Simulation summary

r2SCAN+D3(BJ) predicts that BaGaGe (P-6m2) (remark: doubtful: it includes the strain energy of another functional's geometry) has a mixing energy relative to BaGa2 and BaGe2 in the P6/mmm structure of -88.49 meV/atom.